Within r2SCAN+rVV10, the reaction O-[C6H12BO2]* + MoCl5 → O-MoCl4* + [C6H12BO2]Cl at a full inhibitor layer of pinacolborane (bound by HBpin + H* → BC6H12O2* + H2; 2.7 per nm²), less one molecule per cell, on OH-terminated amorphous Al2O3 (7.2 OH nm⁻²) (surface cell area 1.11 nm²) (remark: an unconfirmed saddle; one patch of a glass that a learned potential made; the slab has a lower form) is found to have a length of the reacting B–Cl bond in the transition-state structure of 1.79 Å, a length of the reacting Mo–O bond in the transition-state structure of 1.80 Å, a length of the reacting B–O bond in the transition-state structure of 2.01 Å and a length of the reacting Mo–Cl bond in the transition-state structure of 3.91 Å.